Calculated properties

Q: What does r²SCAN on HSE06 geometries give for Sr on Hf's site in monoclinic HfO2 (P21/c) (charge -1, spin 1/2, about C1 symmetry) (remark: this charge is never the stable one)?
A: The net spin magnetization summed over all Hf sites is -0.02 electrons, the net spin magnetization summed over all O sites is 1.01 electrons and the net spin magnetization summed over all Sr sites is 0.02 electrons.

Q: What does DFT-PBEsol give for the polar Pca2₁ phase of HfO2 with 12.5 cat.% Tm and compensating vacancies on 3.12% of O sites (fully relaxed at zero stress, one Hf28Tm4O62 special quasirandom structure, uniform switching path that exchanges the polar and spacer layers) (remark: the same calculation in r2SCAN+rVV10 missed its lab check; real films switch at far lower fields)?
A: The intrinsic switching field from the maximum slope of the energy path, forward is 8.9 MV/cm and the intrinsic coercive field from the maximum slope of the switching path, backward is 3.8 MV/cm.

Task: estimate the transition-state theory on r²SCAN+rVV10 result for the etch step (*N)(*O)2Si(OH) + H2O(g) → (*O)2Si(OH)2 + *NH (H2O breaking the Si-N back bond, with a neighbouring group of the surface as the proton's relay) on a-Si2N2O (1.7 NH2 nm⁻², 3.4 OH nm⁻², 3.4 NH nm⁻²) (Si site, reactant r(Si-O) = 1.62, 1.63, 1.63 Å and r(Si-N) = 1.71 Å, rupture of the 1.71 Å bond, A_cell = 1.18 nm²) (remark: this method missed its lab check on barriers; a higher saddle may lie on the way; a lower path may exist; its edge-sharing tetrahedra may be unusually reactive; one patch of a glass that a learned potential made; one site of one small amorphous model; the surface is metastable, as it has a lower form).
Answer: log10 of the reaction rate per free site in s⁻¹ from the gas phase at 1 Torr and 250 °C -1.9, log10 of the reaction rate per free site in s⁻¹ from the gas phase at 1 Torr and 600 °C -0.7, log₁₀ of the surface reaction rate constant k (s⁻¹) from the adsorbed state at 25 °C -8.4, log₁₀ of the surface reaction rate constant k (s⁻¹) from the adsorbed state at 250 °C 0.5 and log₁₀ of the surface reaction rate constant k (s⁻¹) from the adsorbed state at 600 °C 5.1

Q: What does optB88-vdW//rev-vdW-DF2 give for chd adsorbed on Ru(0001) precovered with 5.9 Cl per nm² (1.02 nm² cell, chd: 1,3-cyclohexadiene) (remark: the same calculation in rev-vdW-DF2 missed its lab check on clean surfaces)?
A: The E_ads (negative if bound) is -1.13 eV and the E_ads − E_ads(clean surface), positive if weaker is 1.16 eV.

Q: What does DFT-HSE06 give for Ge(Al)-Hf(Al) in α-Al2O3 (No. 167) (charge -1, spin 1/2, about C3 symmetry, nucleus: Hf with 6 O at 2.00 to 2.17 Å, part of the defect, 2.7 Å from the atom with the most spin)?
A: The local spin population from Voronoi analysis is 0.142 electrons, the s-projected spin magnetization within the atom's PAW sphere is 0.003 electrons, the p-orbital spin population in the atom's PAW sphere is 0.003 electrons and the d contribution to the site's PAW-sphere spin magnetisation is 0.122 electrons.

Task: estimate the binary-encounter-Bethe (BEB) theory on G0W0 levels//ωB97X-D3(BJ) result for gaseous GaCl2(dmp) (name: dichloro(3-dimethylaminopropyl)gallium) (remark: this method missed its lab check).
Answer: total electron ionization (EI) cross-section maximum 25.8 Å²

Q: What does r²SCAN molecular dynamics give for one impact of a neutral 4 eV Xe atom on clean Pt(111) (angle to normal: 45°, impact parameters: 1.61 Å and 0.84 Å (two top-layer Pt atoms), slab temperature: 0 K, time: at max. force on projectile) (remark: one trajectory, not a mean)?
A: The net force on the projectile is 7.0 eV/Å, the separation between the projectile and its nearest Pt neighbour is 2.28 angstrom, the projectile position along the inward surface normal, with the highest host atom as zero is -2.23 angstrom and the kinetic energy carried by the projectile is 2.43 eV.

Task: estimate the DFT-HSE06 result for Ga(Mg)-V(Mg) in MgO (charge +1, spin 1, about C2v symmetry, nucleus: Mg with 6 O at 2.06 to 2.14 Å, 2.14 Å from the atom with the most spin, mean of 4 alike) (remark: the isotropic part lacks core polarization).
Answer: isotropic hyperfine constant a(²⁵Mg) 1.06 MHz and b(²⁵Mg) = (A∥ − a)/2 -0.11 MHz

Q: What does r²SCAN+rVV10 give for the band of the Si-O stretch of OH bonded to Si (mixed with the motion of the slab's own bonds; the lower in wavenumber of 2 such; 4 modes per cell) at the reacting site before the step O-H* + SiMe3(NEt2) → O-SiMe2(NEt2)* + CH4 on amorphous SiO2 with 4.1 OH per nm² (1.5 nm² cell) (remark: such values missed their lab check in r2SCAN+rVV10; one small patch, and a learned potential made the glass)?
A: The intensity-weighted ⟨ν̃_harm⟩ is 964 1/cm and the harmonic vibrational frequency upon H-to-D isotopic substitution is 918 1/cm.

Task: estimate the PBEsol with a finer k-mesh on r²SCAN+rVV10 geometries result for a shorted capacitor of polar (Pca21) Hf0.5Zr0.5O2 (001) on Ti-ended TiN(111) and under RuAl(110) (8 cation planes thick, ordered alloy, rock-salt TiN and CsCl-type RuAl strained to fit the film, abrupt single-domain model, polarization counted from cubic fluorite) (remark: not checked against measurements).
Answer: Eup − E_down per unit area -0.70 J/m2

Q: What does HSE06 on r²SCAN geometries give for a Ga atom (bonded to 4 O; 2.64 Å from the defect) at interstitial H (charge +1; as a hydroxyl; nearest metals Zn at 2.2 Å, Ga at 2.3 Å, Zn at 2.4 Å, Zn at 2.6 Å and Ga at 2.6 Å) in amorphous oxide of Ga and Zn in the atomic ratio 1:1 (remark: such values missed their lab check; a learned potential made the glass; the sign means little, as η is near 1)?
A: The quadrupole interaction constant C_Q of the ⁷¹Ga nucleus is 13.7 MHz.

Task: estimate the RPBE ΔSCF on r²SCAN+rVV10 geometries result for a C atom (in C2H5; bonded to 2 H and C, and to 3 Ta of the surface) of reacted EtSH (split into C2H5 (on Ta), S (on Ta) and H (on Ta)) on bare θ-TaN(0001), ending in Ta (coverage 1.12 per nm²) (remark: not checked against measurements; the surface is metastable, as it has a lower form; other products may be lower).
Answer: core-level C 1s binding-energy shift (relative to C bonded to 2 H, C and S in gaseous EtSH, after adding the adsorbate-free surface's work function) -1.76 eV

Task: estimate the DFT-r2SCAN result for a Ga atom (bonded to 5 O at 1.88 to 2.06 Å) in amorphous 2:1:2 indium-gallium-zinc oxide (defect-free quenched configuration #7) (remark: such values missed their lab check; a learned potential made the glass).
Answer: quadrupole interaction constant C_Q of the ⁷¹Ga nucleus -16.8 MHz and quadrupolar asymmetry parameter ηQ 0.28

Q: What does PBEsol on HSE06 geometries give for F on O's site next to In on Sn's site in rutile SnO2 (P42/mnm) (charge +1, spin 1/2, about Cs symmetry, nucleus: In with 5 O at 2.06 to 2.29 Å and 1 F at 2.32 Å, part of the defect, 2.29 Å from the atom with the most spin) (remark: the isotropic part lacks core polarization)?
A: The Fermi contact hyperfine parameter a of ¹¹⁵In is -58.4 MHz and the axial hyperfine parameter b for indium-115 (with A∥ = a + 2b) is -1.28 MHz.

Task: estimate the HSE06 ΔSCF on r²SCAN+rVV10 geometries result for a surface In atom (bonded to 5 O, and to O of the adsorbate; 0.9 Å below the adsorbate-free surface's top heavy atom) beside intact adsorbed MeOH on clean (111) facet of bixbyite-structured In2O3 (adsorption density 0.56 nm⁻²) (remark: its calibration, in a metal, may not carry over).
Answer: In 3d5/2 binding energy (referenced to the vacuum level of the adsorbate-free surface, calibrated to one measured line) 449.28 eV

Q: What does r²SCAN+rVV10 give for the reaction Nb-O + NH3 → Nb-NH2 + H-O of one molecule with one Nb-O bond in Nb2O5 (amorphous) (for one 1.86 Å bond taken because it yields a low product, in the glass alone before the molecule comes, the attacked Nb being bonded to 5 O and the leaving O to 2 Nb at an angle of 110° to that bond) (remark: a learned potential made the glass)?
A: The net charge on the attacked Nb by Bader partitioning is 2.80 e and the q_Bader(leaving O) is -1.09 e.

Q: What does optB88-vdW//rev-vdW-DF2 give for Ir(MeCp)(chd) adsorbed on Ir(211) precovered with 7.7 O per nm² (1.82 nm² cell, chd: 1,3-cyclohexadiene) (remark: the same calculation in rev-vdW-DF2 missed its lab check on clean surfaces; an adsorbate's ring lies on the surface, and has nearly left its metal; an adsorbed state may be short-lived; it binds differently on the clean surface)?
A: The E_ads − E_ads(clean surface), positive if weaker is 2.42 eV.

Task: estimate the DFT-HSE06 result for substitutional nitrogen (N_O) near the interface in an amorphous Al2O3-on-InGa3Zn2O8 stack, both layers amorphous (interface 1, depth 6.3 Å into a-InGa3Zn2O8, CN(Ga) = 1, CN(In) = 2, CN(Zn) = 1) (remark: one site in one model).
Answer: net magnetic moment (spin only) in charge state +3 0.00 μ_B, minimum bond length at the N atom (N–O bond), charge state +3 1.412 angstrom and IAO atomic charge of N for the defect in charge state +3 -0.20 e

Task: estimate the DFT-HSE06 result for C on O's site near the interface of amorphous HfO2 on amorphous InGaZnO4 (3.7 Å into the amorphous InGaZnO4 from interface 2) (remark: one site in one model; one charge is only metastable; includes a wider rearrangement of the stack; an unsure charge correction; this method missed its lab check).
Answer: Fermi level above the amorphous InGaZnO4 VBM at which charge states +6 and +5 have equal formation energy 4.24 eV

Q: What does HISS give for Tc on Si's site in β-Si3N4 (P63/m) (net spin 2 μB at charge -5 and 1 μB at charge -6) (remark: an unsure charge correction)?
A: The configuration-coordinate difference ΔQ between the q = -5 and q = -6 equilibrium geometries is 1.32 amu^½ Å and the peak atomic displacement for the -5/-6 charge-state pair is 0.09 angstrom.

Q: What does PBEsol on r²SCAN geometries give for the Ti(Al) defect in cubic OsAl (No. 221) (chemical potentials bounded by the elemental phases or spontaneous vacancy formation, competing compounds not considered) (remark: not checked against measurements)?
A: The dissolution energy of Ti from bulk Ti (Os-rich) is -1.61 eV and the dissolution energy of Ti from bulk Ti (Al-rich) is -0.90 eV.

Task: estimate the DFT-HSE06 result for the P(O) defect in beta-Ga2O3 (No. 12) (3-fold Ga-coordinated O site, mean distance 1.91 Å, total magnetic moment 1 μB for q = +2 and 0 μB for q = +1, metastable configuration for q = +1) (remark: one charge is never the lowest (negative U); the host also self-traps holes; such energies were too low in their lab check).
Answer: photon energy of vertical emission on hole capture at charge +1, if radiative 0.99 eV and vertical photoionisation energy for hole release from charge state +2 3.32 eV

Q: What does DFT-r2SCAN give for As(Si)-H(i) in 4H-SiC (at the h site of Si, total magnetic moment 0 μ_B for q = +2 and 1 μ_B for q = +1, metastable configuration for q = +1) (remark: a lower electronic state was found; one charge is never the lowest (negative U); the pair isn't bound at some charges; such values missed their lab check)?
A: The lattice relaxation energy in charge state +2, starting from the relaxed structure of charge state +1 is 2.37 eV.

Task: estimate the DFT-r2SCAN result for interstitial O near the interface of amorphous Al2O3 on amorphous SiO2 (2.0 Å into the amorphous Al2O3 from interface 1, bonded to 1 Al + 1 O at charge +1, bonded to 3 Al at charge -2) (remark: one site in one model; shallow levels aren't counted; includes a wider rearrangement of the stack; its depth differs with its charge).
Answer: energetically favored charge state with the Fermi level at the top of the valence band of amorphous Al2O3 0.00 e and q at EF = E_CBM of amorphous Al2O3 -2 e